HSE06 hybrid DFT predicts that gallium monoselenide in Pnnm has a calculated E$_g$ of 1.94 eV. Experimentally, GaSe (ε) has a band gap of 2.0 eV (298 K, direct).